Simulation summary

According to r²SCAN, an O atom (bonded to 2 In and 2 Zn; 2.55 Å from the defect) at an O vacancy (charge +2; the missing O was bonded to 4 In; nearest metals In at 2.2 Å, In at 2.3 Å, In at 2.4 Å, In at 2.8 Å and Zn at 3.2 Å) in amorphous In-Zn oxide (In:Zn = 1:1) (remark: not checked against measurements; a learned potential made the glass; without the cell's charged background, about 0.2 eV higher per unit of positive charge; with the core hole its sign may differ) has an initial-state O 1s binding-energy shift (relative to its element's mean in the defect-free film) of -0.13 eV and an initial-state O 1s binding-energy shift (relative to the same atom without the defect) of 0.37 eV.
According to r²SCAN, an O atom (bonded to 1 In and 3 Zn; 3.90 Å from the defect) at interstitial H (charge +1; as a hydroxyl; nearest metals Zn at 2.5 Å, Zn at 2.5 Å, In at 2.7 Å, In at 2.7 Å and In at 2.7 Å) in amorphous In-Ga-Zn oxide (In:Ga:Zn = 1:1:2) (remark: not checked against measurements; a learned potential made the glass; includes a lasting rearrangement of the glass; without the cell's charged background, about 0.2 eV higher per unit of positive charge; with the core hole its sign may differ) has an initial-state O 1s binding-energy shift (relative to its element's mean in the defect-free film) of -0.29 eV and an initial-state O 1s binding-energy shift (relative to the same atom without the defect) of 0.08 eV.
According to r²SCAN, an O atom (bonded to 2 In and 2 Zn; to 2 In and 1 Zn without the defect; 3.04 Å from the defect) at two interstitial H from a split H2 (charge 0; as one H on metal and a hydroxyl; the metals nearest to either H are Zn at 1.6 Å, Ga at 2.5 Å, Zn at 2.5 Å, Ga at 3.2 Å and In at 3.7 Å) in InGaZnO4 in a low-density amorphous state at 4.75 g/cm³ (remark: not checked against measurements; a learned potential made the glass; with the core hole its sign may differ) has an initial-state O 1s binding-energy shift (relative to its element's mean in the defect-free film) of -0.11 eV and an initial-state O 1s binding-energy shift (relative to the same atom without the defect) of 0.07 eV.
At the r²SCAN level, an O atom (bonded to 1 In and 2 Ga; 2.99 Å from the defect) at interstitial H (charge -1; as H on metal; nearest metals Ga at 1.5 Å, Ga at 2.6 Å, Ga at 2.9 Å, In at 2.9 Å and Ga at 3.0 Å) in amorphous In-Ga oxide (In:Ga = 1:1) (remark: not checked against measurements; a learned potential made the glass; usually not the lowest form at this charge; includes a lasting rearrangement of the glass; without the cell's charged background, about 0.2 eV higher per unit of positive charge; with the core hole its sign may differ) shows an initial-state O 1s binding-energy shift (relative to its element's mean in the defect-free film) of 0.21 eV and an initial-state O 1s binding-energy shift (relative to the same atom without the defect) of 0.05 eV.
At the r²SCAN level, an O atom (bonded to 1 In and 1 Ga; to 1 In and 2 Ga without the defect; 2.45 Å from the defect) at an O vacancy with two H 4.2 and 7.2 Å away (charge +2; as one H on metal and a hydroxyl; the missing O was bonded to 3 Ga; the metals nearest to the vacant site are Ga at 1.9 Å, Ga at 2.2 Å, Ga at 2.3 Å, Ga at 3.0 Å and Ga at 3.0 Å) in amorphous indium gallium oxide with an atomic In:Ga ratio of 1:5 (remark: not checked against measurements; a learned potential made the glass; without the cell's charged background, about 0.2 eV higher per unit of positive charge; with the core hole its sign may differ) shows an initial-state O 1s binding-energy shift (relative to its element's mean in the defect-free film) of -0.30 eV and an initial-state O 1s binding-energy shift (relative to the same atom without the defect) of 0.17 eV.
At the r²SCAN level, an O atom (bonded to 1 Ga and 3 Zn; to 1 Ga and 2 Zn without the defect; 3.46 Å from the defect) at interstitial H (charge -1; as a hydroxyl; nearest metals Zn at 2.4 Å, Zn at 2.4 Å, Ga at 2.6 Å, In at 2.7 Å and Ga at 3.0 Å) in amorphous In-Ga-Zn oxide (In:Ga:Zn = 1:3:6) (remark: not checked against measurements; a learned potential made the glass; metals trap two of the electrons, and in HSE06 such forms are almost never as stable as charge +1; includes a lasting rearrangement of the glass; without the cell's charged background, about 0.2 eV higher per unit of positive charge; with the core hole its sign may differ) shows an initial-state O 1s binding-energy shift (relative to its element's mean in the defect-free film) of -0.17 eV and an initial-state O 1s binding-energy shift (relative to the same atom without the defect) of 0.08 eV.
At the r²SCAN level, an O atom (bonded to 4 Zn; 2.96 Å from the defect) at an O vacancy holding two H (charge +2; as one H on metal and a hydroxyl; the missing O was bonded to 4 Zn; nearest metals Zn at 1.7 Å, Zn at 2.0 Å, Zn at 2.2 Å, Zn at 2.6 Å and In at 3.1 Å) in amorphous indium zinc oxide with an atomic In:Zn ratio of 1:5 (remark: not checked against measurements; a learned potential made the glass; includes a lasting rearrangement of the glass; without the cell's charged background, about 0.2 eV higher per unit of positive charge; with the core hole its sign may differ) shows an initial-state O 1s binding-energy shift (relative to its element's mean in the defect-free film) of 0.59 eV and an initial-state O 1s binding-energy shift (relative to the same atom without the defect) of 0.27 eV.
According to r²SCAN, an O atom (bonded to 2 In and 2 Zn; to 2 In and 1 Zn without the defect; 2.98 Å from the defect) at an O vacancy with one H 3.2 Å away (charge -1; as H on metal; the missing O was bonded to 1 In, 1 Ga and 2 Zn; the metals nearest to the vacant site are Ga at 1.5 Å, In at 1.9 Å, Zn at 2.2 Å, In at 3.0 Å and In at 3.6 Å) in a-In–Ga–Zn–O with cation ratio In:Ga:Zn = 2:1:2 (remark: not checked against measurements; a learned potential made the glass; metals trap two of the electrons, and in HSE06 such forms are almost never as stable as charge +1; without the cell's charged background, about 0.2 eV higher per unit of positive charge; with the core hole its sign may differ) has an initial-state O 1s binding-energy shift (relative to its element's mean in the defect-free film) of -0.71 eV and an initial-state O 1s binding-energy shift (relative to the same atom without the defect) of -0.12 eV.